Calculated properties

| crystal | symmetry | system | functional | remark | result |
|---|---|---|---|---|---|
| SiI$_{3}$N(CH$_{3}$)$_{2}$ on Si-terminated tetragonal WSi$_{2}$(112) | - | - | r2SCAN+rVV10//rev-vdW-DF2 | the same calculation in rev-vdW-DF2 missed its lab check | adsorption energy E$_{ads}$ (negative = bound) -1.25 eV; formation energy with gas-phase CH$_{4}$, NH$_{3}$, SiH$_{4}$, HI and H$_{2}$ molecules as reference -1.78 eV |
| H interstitial in an amorphous In-Zn mixed oxide (In:Zn = 1:5 by moles of metal) | - | 150-atom sample no. 6 | r2SCAN + transition-state theory | a learned potential made the glass; the activation energy is too high, to judge by measurements | log10 of the defect diffusion coefficient in cm²/s for charge state +1 at 100 °C -14.7; log10 of the defect diffusion coefficient in cm²/s for charge state +1 at 200 °C -12.0; log10 of the defect diffusion coefficient in cm²/s for charge state +1 at 300 °C -10.2; log10 of the defect diffusion coefficient in cm²/s for charge state +1 at 400 °C -9.0 |
| decomposition of chemisorbed HI into hydrogen and iodine adatoms on Mo(110) pre-covered with 6.2 iodine atoms per nm² | - | 1.12 nm² cell | r2SCAN+rVV10//rev-vdW-DF2 | the same calculation in rev-vdW-DF2 missed its lab check on clean surfaces' barriers | forward activation barrier from the adsorbed reactant 0.13 eV; activation energy of the reverse reaction from the separately adsorbed products 2.46 eV |
| gaseous GaH2(NHMe) | - | name: dihydrido(methylamido)gallium | ωB97M-V//ωB97X-D3(BJ) | - | vertical ionization potential 8.89 eV |
| Al$_{7}$GaN$_{8}$ | No. 8 | point defect B$_{\mathrm{N}}$, an ordered alloy, on the 4b site with 3 Al + 1 Ga neighbours at a mean 1.90 Å | DD-RSH-CAM | - | E$_{ZPL}$ (hole capture, initial charge -1) 3.31 eV; lattice reorganization energy λ (h⁺ capture, initial q = -1) 0.73 eV; mean energy of the phonons coupled to hole capture by a centre of charge -1 75 meV; lower limit of the Huang-Rhys parameter for hole capture at q = -1 9.7; classical barrier ΔE$_{b}$ for non-radiative hole capture in the -1 charge state 2.26 eV; vertical emission energy for radiative hole capture by the -1 state 2.57 eV |
| Ir(111)-(2×2)-O (θ = 1/4, fcc sites) | - | C atom (in C4F5; bonded to F and 2 C, and to Ir of the surface; one of 2 alike) of reacted hexafluorobutadiene (split into F (on Ir) and C4F5 (on Ir and O)), coverage 0.98 per nm² | r2SCAN+rVV10 | other products may be lower | bond length d(C-F) 1.36 Å; smallest bond length d(C–C) 1.52 Å; C-C bond length (max) 1.55 Å; bond length between adsorbate C and surface Ir 2.16 Å; Δz above the uppermost heavy atom of the adsorbate-free surface 0.8 Å |
| gas-phase dissociative electron attachment e⁻ + YCl3(NCMe) → YCl3⁻ + MeCN | - | NCMe: acetonitrile | B2GP-PLYP-D3(BJ)//ωB97X-D3(BJ) | not checked against measurements | thermochemical threshold at 0 K -0.11 eV |
| Hf$_{0.5}$Zr$_{0.5}$O$_{2}$ (polar orthorhombic, No. 29) doped with Gd on 6.25% of cation sites and F on 3.12% of anion sites | - | stress-free, one quasi-random Hf15Zr15Gd2O62F2 cell, lowest unconstrained path found for polarization reversal in 32 formula units | HSE06 on r2SCAN+rVV10 geometries | not checked against measurements | ΔE$_{sw}$ (switching barrier) 57.4 meV per formula unit |
| gaseous InCl2(StBu) | - | name: (tert-butanethiolato)dichloroindium | binary-encounter-Bethe (BEB) theory on Hartree-Fock orbitals with an ωB97M-V threshold | not checked against measurements | total electron ionization cross section at 10 eV 0.111 Å²; total electron ionization cross section at 12 eV 0.600 Å²; total electron ionization cross section at 15 eV 2.89 Å²; total electron ionization cross section at 20 eV 8.18 Å²; total electron ionization cross section at 30 eV 15.5 Å²; total electron ionization cross section at 50 eV 21.7 Å² |
| gas-phase dissociation SiF2(NMe2) → SiF2 + NMe2 | - | - | r2SCAN-D4//ωB97X-D3(BJ) | not checked against measurements | BDE at 0 K 2.17 eV |
| anatase titania | - | Mg$_{\mathrm{Ti}}$–H$_{\mathrm{i}}$, in its lowest form at each charge | DD-r2SCAN | not checked against measurements | relaxation volume for q = -1, E$_{F}$ at the VBM 4.6 Å3; relaxation volume of the defect with charge -1, electron chemical potential at the CBM 4.9 Å3; strain derivative of the defect formation energy, dE_f/dε, for biaxial tension in the (001) plane, q = -1, E$_{F}$ at the VBM -158 meV/%; rate of change of the formation energy with uniaxial-stress tensile strain along [100], q = -1, Fermi energy at the valence band edge, lowest value over orientations -91 meV/%; max. dE_f/dε over orientations (uniaxial stress ∥ [100], tensile ε > 0, q = -1, E$_{F}$ = E$_{VBM}$) -36 meV/% |
| penetration of atomic carbon into the silicon-terminated (111) surface of C54-phase TiSi$_{2}$ | - | axes a < b < c, 1.5 C atoms/nm², from its most stable site on the surface to that up to 2.15 Å deep | rev-vdW-DF2 + harmonic transition-state theory | not checked against measurements; the clean surface is partly reconstructed; a host atom moved far off its site | base-10 logarithm of the rate constant in s⁻¹ at 200 °C -1.5; base-10 logarithm of the rate constant in s⁻¹ at 300 °C 1.0; base-10 logarithm of the rate constant in s⁻¹ at 400 °C 2.9 |
| gas-phase dissociative ionization e⁻ + AlCl3(PMe3) → AlCl2(PMe3)⁺ + Cl + 2 e⁻ | - | - | B2GP-PLYP-D3(BJ)//ωB97X-D3(BJ) | not checked against measurements | thermochemical threshold at 0 K 10.86 eV |
| free-standing monolayer GaS | - | - | r2SCAN+rVV10 | such values missed their lab check | VBM relative to the vacuum level -6.49 eV |
| a-InGaZnO (In:Ga:Zn = 1:3:2) | - | Ga atom (bonded to 4 O; 3.62 Å from the defect) at an O vacancy holding one H (charge -1; as H on metal; the missing O was bonded to 2 In, 1 Ga and 1 Zn; nearest metals Ga at 1.8 Å, In at 1.9 Å, Zn at 2.6 Å, In at 3.0 Å and Ga at 3.6 Å) | DFT-r2SCAN | such values missed their lab check; a learned potential made the glass; it may ionize in a larger cell; metals trap two of the electrons, and in HSE06 such forms are almost never as stable as charge +1 | NQCC C_Q for Ga-71 -17.1 MHz; electric field gradient asymmetry parameter 0.50 |
| β-Si$_{3}$N$_{4}$(0001) surface with 6.0 NH$_{2}$ and 6.0 NH groups per nm² | - | C atom (in C2H6Al; bonded to 3 H and Al; one of 2 alike) of the adsorbed product of the step N-H* + AlMe3 → N-AlMe2* + CH4, coverage 0.67 per nm² | r2SCAN on r2SCAN+rVV10 geometries | the product may have lower forms | initial-state Bader charge of C (no core hole) -0.64 e; Bader atomic charge q(C) in the core-hole final state, hole charge counted -1.32 e; adsorbate's uptake of Bader electrons in response to core ionisation (overstates the charge transfer) 0.15; initial-state C 1s CLS range over like atoms (max − min) 0.09 eV |
| a free-standing (111) film of 8 cation layers cut from polar orthorhombic (Pca21) Hf0.5Zr0.5O2 | - | polar axis c, Hf and Zr in alternate planes, with 4 H2O taken up on each face per 45 Å² cell | LDA on r2SCAN+rVV10 geometries | not checked against measurements | parent bulk phase energy with the monoclinic (P21/c) bulk set to zero 43.3 meV per cation |
| fluorinated α-Al2O3(0001), with 15.3 F per nm² | - | ligand transfer F* + GeCl4 → Cl* + GeFCl3, which hands Cl to a top Al atom (originally bonded to 3 O and 3 F), 1.37 nm² cell | rev-vdW-DF2//r2SCAN+rVV10 | r2SCAN+rVV10 missed its lab check on barriers; a lower path may exist; a surface atom is also pulled from its site | ΔE‡ relative to the adsorbed state 3.27 eV; transition state energy with respect to the separated reactants 3.01 eV; activation energy of the reverse reaction, measured from the adsorbed products 0.96 eV; maximum energy climb along the path through desorption, from any state to a later one 3.27 eV |
| gas-phase dissociative ionization e⁻ + AlMe(NEtMe) → Al(NEtMe)⁺ + CH3 + 2 e⁻ | - | - | ωB97M-V//ωB97X-D3(BJ) | not checked against measurements | thermochemical threshold at 0 K 9.15 eV |
| an O vacancy near the interface of SiO2 on the polar faces of Al0.25Ga0.75N | - | 1.0 Å into the amorphous SiO2 from interface 1, the metal face, (0001), of Al0.25Ga0.75N against SiO2, total charge 0, reaction: the O vacancy + H2 → 2 H on its cations | DFT-HSE06 | one path at one site in one model; not checked against measurements | energy of the transition state with respect to the neutral site plus free H$_{2}$ 1.11 eV; final-state energy on the reaction path, measured from the unreacted neutral site and isolated H$_{2}$ -0.26 eV |
| SiOCN glass (H atomic fraction 11%, model stoichiometry Si$_{40}$O$_{40}$N$_{18}$C$_{10}$H$_{14}$) | - | reaction Si-C + H2O → Si-OH + H-C of one molecule with one Si-C bond, lowest found in a search over such bonds | rev-vdW-DF2 on r2SCAN+rVV10 geometries | barely checked against measurements; the glass is a bond-switching model; probably about 0.2 eV too low, to judge by coupled cluster on molecules | ΔE‡ (relative to the separated gas molecule and glass) 0.70 eV |
| complexed product pair [W(NH$_{2}$)F$_{5}$···SiF(NH$_{2}$)$_{3}$] from the reaction of WF$_{6}$ with Si(NH$_{2}$)$_{4}$ in the gas phase | - | singlet; second reactant: a molecular model of an amino group; surface modeled: silicon nitride | ωB97M-V//ωB97X-D3(BJ) | not checked against measurements | H − H(separated reactants) at 298 K -80.7 kJ mol⁻¹ |
| single Zn atom on suspended 1H-MoS$_{2}$ monolayer with three S-column vacancies surrounding a single ring | - | - | HSE06+rVV10 on r2SCAN+rVV10 geometries | the same calculation in r2SCAN+rVV10 missed its lab check | E$_{bind}$ at the most favourable binding site, free-atom reference, positive when bound 2.19 eV; saddle-point energy for passing through, measured from the free-atom limit -0.52 eV; lowest-energy-site energy with respect to an adatom on the pristine monolayer -1.98 eV; transition-state energy for passing through the sheet, relative to an adatom on the pristine sheet -0.31 eV |
| Os | P63/mmc | free-standing 1.16 nm diameter [10-10] nanowire, 36 atoms per repeat, 300 K, current along the wire | DFT-r2SCAN | not checked against measurements; magnetic here, unlike the bulk, perhaps spuriously; functionals differ widely on its moments | ballistic conductance 7.20 G₀; ballistic conductance per unit area 0.523 ×10¹⁵ S/m²; (G$_{bal}$/A)/(G$_{bal}$/A)_bulk 0.466; conductivity ratio σ/σ$_{bulk}$ assuming equal, constant relaxation times 0.155; G↑/(G↑ + G↓) in the ballistic limit (↑ = majority spin) 59 % |